Computed values

compound & space group & case & functional & remark & result \\
\hline
reaction SiCl$_3$(NSi$_2$H$_6$)⁺(g) → SiCl$_2$(NSi$_2$H$_6$)(g) + Cl⁺(g) & - & - & ωB97M-V//ωB97X-D3(BJ) & not checked against measurements & fragmentation energy at 0 K 8.30 eV \\
single Ga atom on free-standing graphene with a four-atom hole made by removing one C and the three atoms bonded to it, whose 6 rim atoms each carry one H & - & saddle-point geometry for through-sheet diffusion & r²SCAN+rVV10 & - & vertical distance from the sheet midplane 0.00 Å; Bader charge of Ga 0.72 e; site-projected moment of Ga (Hirshfeld scheme) 0.09 μB; net spin moment 1 μB; distance of closest approach between Ga and C atoms 2.08 Å; energy required to deform the sheet 1.81 eV \\
the reaction TiF4* + AlH2* → AlH2F* + TiF3* on Al-terminated γ-TiAl(110) & - & - & rev-vdW-DF2 & this method missed its lab check & E$_{TS}$ − E$_{IS}$, with the reactants adsorbed separately as the initial state 0.65 eV \\
loss of NH$_2$ from Ir(NH$_2$)$_2$ to give Ir(NH$_2$) in the gas phase & - & - & B2GP-PLYP-D3(BJ)//ωB97X-D3(BJ) & not checked against measurements & bond dissociation energy at 0 K 3.67 eV \\
GaN, layered hexagonal, buckling suppressed by constraint, B dopant on 16.7% of cation sites & - & wz (0001) in-plane lattice, ε$_∥$ = -1%, 1 SQS, Ga$_{40}$B$_8$N$_{48}$ & PBEsol & not checked against measurements & relative energy with respect to the wurtzite film 430.7 meV per formula unit \\
the gas-phase dissociative ionization e⁻ + CHFCl2 → CHFCl⁺ + Cl + 2 e⁻ & - & - & r²SCAN-D4//ωB97X-D3(BJ) & - & thermochemical onset at 0 K 11.81 eV \\
bare tungsten(110) & - & reaction Hf(NMe2)4 → Hf(NMe2)3* + NMe2* (Hf(NMe2)4 = tetrakis(dimethylamido)hafnium) at a full inhibitor layer of isopropanol (bound by iPrOH → C3H7O* + ½ H2; 4.0 per nm²), less one molecule per cell,, lateral cell area 1.48 nm², under 10 Pa of gas & transition-state theory on r²SCAN+rVV10 & not checked against measurements; a product has no bond to the surface, and might desorb; includes a rearrangement of the surface; the inhibitors move aside, over an unknown barrier; with estimated vibrations & log10(net TOF / s⁻¹) at 150 °C, without competing reactions -16.0; log10(net TOF / s⁻¹) at 250 °C, without competing reactions -14.3; log10(net TOF / s⁻¹) at 350 °C, without competing reactions -13.1 \\
SiH$_3$OC(CH$_3$)(CHC(CH$_3$)(O))* → SiH$_2$OC(CH$_3$)(CHC(CH$_3$)(O))* + H* on Co/Si-terminated CoSi(100) & - & - & RPBE//rev-vdW-DF2 & it probably has a faster way to split & E$_a$,app (from the gas-phase reactant) -0.90 eV \\
acid dissociation [As(OH)$_3$] ⇌ [AsO(OH)$_2$]⁻ + H⁺ in water & - & - & ωB97M-V/SMD//B3LYP-D4 with no outer waters and a literature proton hydration energy & this method missed its lab check; the method's mean absolute error on like measurements is 4.1 log units & pKa value at 25 °C 13.3; standard molar Gibbs energy of reaction at 25 °C 75.8 kJ/mol \\
rupture of the Si–N linkage upon HF$_2$⁻ attack on Si(NH$_2$)$_2$F–NHSiH$_3$ (a molecular model of silicon nitride) in aqueous media & - & associative pathway, 2 additional explicit waters, etchant concentration 1 mol/L & LC-ωPBE-D3(BJ)/SMD//B3LYP-D4 & this method missed its lab check & relative Gibbs energy of the pre-reactive complex (25 °C, separated reactants as zero) 23.7 kJ/mol; first transition-state free energy referenced to the reactants at infinite separation (silicon–fluorine bond formation, 25 °C) 50.7 kJ/mol; Gibbs free energy at 25 °C of adduct intermediate Int1 referenced to the infinitely separated reactants 12.5 kJ/mol; Gibbs free energy change from the isolated reactants to the second transition state (involving 2 H transfers) at 25 °C 12.4 kJ/mol; relative Gibbs energy of the adduct INT2 (25 °C, separated reactants as zero) -27.3 kJ/mol; ΔG(TS3, Si–F formation) vs. separated reactants at 25 °C 34.5 kJ/mol \\
Ta(HCl)NCl$_2$ adsorbed on the nitrogen-terminated (10-11) face of epsilon-phase TaN & - & - & r²SCAN+rVV10//rev-vdW-DF2 & the same calculation in rev-vdW-DF2 missed its lab check; some starts fell apart, so it may be short-lived & energy of formation from Ta(s), HCl(g), NH$_3$(g) and H$_2$(g) -5.94 eV \\
amorphous phase of ZrO$_2$ & - & reaction Zr-O + H2O → Zr-OH + H-O of one molecule with one Zr-O bond, attack on Zr bonded to 7 O, cleaving one typical 2.05 Å bond to O that links 3 Zr, at 98° and 140° to that bond & r²SCAN+rVV10 & not checked against measurements; a learned potential made the glass; other bonds change too; the search is unsure in glasses with a metal & energy of the pre-reaction complex relative to the gas-phase molecule and the bare glass 1.42 eV \\
4H-silicon carbide & P6$_3$mc, #186 & silver in an interstitial position, spin state with total moment 1 μB for defect charge 0 and 0 μB for defect charge -1, metastable form of the defect at charge 0 & DD-r²SCAN & one charge is never the lowest (negative U); such barriers missed their lab check, and real ones can be far lower & electron capture barrier E$_b$ (classical, CCD, initial charge state q = 0) 0.52 eV; Marcus-theory energy barrier to electron capture, initial charge 0 0.34 eV; E$_b$ (Marcus), hole capture, q = -1 1.88 eV \\
Zr5Rh2In4 & Pbam & r2SCAN structure, axes c < a < b & LAK + Boltzmann transport with a constant mean free path & the same calculation in r2SCAN missed its lab check; so anisotropic that a polycrystal's value can lie far from the mean & apparent carrier concentration from the magnitude of the mean Hall coefficient at 295 K 0.357 ×10²² cm⁻³; 295 K Hall mobility per nm of MFP 4.89 cm²/(V s) \\
gas-phase dissociative electron attachment e⁻ + BH2(OSiMe3) → BH2 + OSiMe3⁻ & - & - & r²SCAN-D4//ωB97X-D3(BJ) & not checked against measurements & thermochemical onset at 0 K 3.46 eV \\
low-cristobalite SiO$_2$(101) carrying 4.9 single silanol (≡Si–OH) sites per nm² & - & etch step (*O)3SiCl + H2O(g) → (*O)2SiCl(OH) + *OH (H2O breaking the Si-O back bond), 1.63 nm² slab model & HSE06-D3(BJ)//r²SCAN+rVV10 & - & calculated HOMO–LUMO gap of the thin slab before the step, including surface states 7.70 eV; vacuum-aligned HOMO level of the starting slab -9.13 eV; lowest unoccupied level of the slab relative to the vacuum level before reaction -1.43 eV; calculated thin-slab band gap including surface states at the transition state 6.98 eV; calculated HOMO–LUMO gap of the thin slab with the reaction products adsorbed, including surface states 7.43 eV \\
the gas-phase reaction Hf(N(CH3)2)4 → Hf(CH3NCH2)(N(CH3)2)2 + HN(CH3)2 & - & - & r²SCAN+rVV10//PBE0-D3(BJ) & the same calculation in ωB97M-V missed its lab check on main-group barriers; the saddle lies below the separated products & ΔH‡_298 (single step) 144.4 kJ/mol \\
Cu solute at the Al Σ5(210)[001] STGB (fcc) & - & solute coverage of 1.12 nm⁻² & RPBE & the same calculation in r2SCAN missed its lab check & ΔE$_{seg}$ of the lowest-energy segregation site vs. the most stable bulk Al site (negative = favourable) -0.47 eV \\
RhSn$_2$ & Cmce, #64 & relaxed using the r2SCAN functional, b the shortest axis and a the longest & PBEsol & - & ballistic conductance per unit area across the (111) plane 0.374 ×10¹⁵ S/m² \\
one Na atom on free-standing monolayer 1H-MoSe2 with one Se vacancy in the upper face & - & - & r²SCAN+rVV10 & this method missed its lab check & binding energy at the global-minimum site with respect to the free atom, positive if bound 2.38 eV; E$_{TS}$ − E$_{free}$ atom for penetration through the sheet 3.37 eV; most favorable site energy measured from bulk sodium -1.25 eV; energy relative to bulk Na at the transition state for passing through 4.50 eV; relative energy of the deepest site (zero: adatom on pristine sheet) -1.20 eV; energy difference between the penetration transition state and an adatom on the pristine sheet, positive if the transition state is higher 4.56 eV \\
Si & Fd-3m & recoiling Si atom, bonded to 4 Si, 144-atom cell at 0 K, kicked along [-1 -0.52 -0.09], 43° from pointing at a bonded neighbour, on a line that passes 1.2 Å from the Si atom 3.7 Å ahead & r²SCAN molecular dynamics & - & max. KE of any other atom (E$_{PKA}$ = 6.91 eV) 2.9 eV; max. KE of any other atom (E$_{PKA}$ = 8.29 eV) 2.2 eV; max. KE of any other atom (E$_{PKA}$ = 9.95 eV) 2.1 eV; max. KE of any other atom (E$_{PKA}$ = 11.9 eV) 2.5 eV; max. KE of any other atom (E$_{PKA}$ = 14.3 eV) 2.6 eV; max. KE of any other atom (E$_{PKA}$ = 17.2 eV) 3.0 eV \\
the gas-phase dissociative ionization e⁻ + Zn(NEt2)2 → Zn(NEt2) + NEt2⁺ (rearranged) + 2 e⁻ & - & - & ωB97M-V//ωB97X-D3(BJ) & not checked against measurements & thermochemical onset at 0 K 8.24 eV \\
bare copper(111) & - & reaction RuCpEt(CO)2 → Ru(C5H5)Et(CO)* + CO* (RuCpEt(CO)2 = dicarbonyl(cyclopentadienyl)(ethyl)ruthenium), slab cell with a surface area of 0.88 nm² & r²SCAN+rVV10 & this method missed its lab check on barriers & transition-state energy relative to the adsorbed state 0.14 eV; apparent activation energy relative to the separated reactants -0.71 eV \\
nickel & Fm-3m, #225 & (110)[1-10] shear loading, all other σ$_{ij}$ = 0 & PBEsol & this method missed its lab check & ideal shear strength τ$_{max}$ (first peak of true stress vs. strain) 7.57 GPa; theoretical shear strength normalised by the shear modulus 0.111 \\
solid Ti(C5Me5)(C3H3N2)Cl2 (C3H3N2 has SMILES c1cn[n-]c1) & - & P21/c molecular crystal with 4 formula units in the primitive unit cell & rev-vdW-DF2 & this method missed its lab check on differences between like compounds; this functional's sublimation energies depend on the pseudopotentials & static energy of sublimation ΔE$_{sub}$, phonons and molecular vibrations excluded 126.8 kJ/mol; estimated sublimation enthalpy ΔH$_{sub}$ at 298 K (static ΔE$_{sub}$ − 2RT) 121.9 kJ/mol; energy cost of breaking up the lattice into free molecules without geometry relaxation 134.3 kJ/mol; energy change upon gas-phase geometry optimization of a molecule extracted from the crystal -7.5 kJ/mol \\
tetragonal (P42/nmc) HfO$_2$ co-doped with Y on 6.25% and Ti on 3.12% of the cation sites, with compensating vacancies on 1.56% of the O sites & - & relaxed lattice parameters and positions (zero stress), one Hf$_{29}$Y$_2$TiO$_{63}$ SQS, no configurational averaging & r²SCAN+rVV10 & not checked against measurements & Hill average of the bulk modulus, K$_H$ 201 GPa; G$_H$ 60 GPa \\
bare cobalt(0001) & - & inhibitor layer of acetylacetone (enol) (bound by Hacac → C5H7O2* + ½ H2), slab cell with a surface area of 1.47 nm² & r²SCAN+rVV10 & this method missed its lab check on layers' densities and losses & reaction energy per added molecule from 0 to 0.7 per nm² -1.78 eV; reaction energy per added molecule from 0.7 to 1.4 per nm² -1.65 eV; reaction energy per added molecule from 1.4 to 2 per nm² -1.25 eV; reaction energy per added molecule from 2 to 2.7 per nm² -1.10 eV; reaction energy per added molecule from 2.7 to 3.4 per nm² 1.14 eV \\
third intermediate in the aqueous cleavage of the Si-Ge bond of SiH(GeH3)F-GeH3 (a cluster model of SiGe) by HF2⁻ & - & 3 further explicit waters, etchant at 1 mol/L, associative path; at this point: with the bond broken and a new group on the center & ωB97M-V/SMD//B3LYP-D4 & - & IAO charge on the central Si atom 1.39 e; leaving Ge atom charge (IAO) -0.38 e \\
dititanium nitride & P4$_2$/mnm, #136 & vacancy-mediated migration of ruthenium, substitutional on the Ti site, paired with V_Ti & RPBE on r²SCAN geometries & not checked against measurements & binding energy of the solute–vacancy pair (positive values mean binding) 0.44 eV \\
an O vacancy near the interface of orthorhombic Hf0.5Zr0.5O2(100) on amorphous Al2O3 & - & 0.0 Å into the amorphous Al2O3 from interface 1, at a site bonded to 2 Al + 1 Hf + 1 Zr & HSE06 & one site in one model; a lower structure may be missing; this method missed its lab check & CTL (+2/+1) relative to the o-Hf$_{0.5}$Zr$_{0.5}$O$_2$ VBM 4.23 eV; transition level below conduction band of orthorhombic Hf0.5Zr0.5O2 (+2/+1) 1.34 eV; +2/+1 trap level above the valence band edge of amorphous Al$_2$O$_3$ 3.89 eV; separation between the amorphous Al$_2$O$_3$ conduction-band edge and the +2/+1 trap level, E$_C$ − E$_t$ 1.55 eV \\
a-InGaZnO (In:Ga:Zn = 2:1:3) & - & In atom (bonded to 6 O at 2.09 to 2.39 Å), pristine, quenched model 1 & r²SCAN with semicore states & such values missed their lab check, which had only other elements; a learned potential made the glass & ¹¹⁵In C_Q 127 MHz \\
wurtzite-phase ZnO & - & stress-free, uniform polarization reversal through the layered hexagonal structure & PBEsol & not checked against measurements & ferroelectric switching energy barrier 121.7 meV per formula unit \\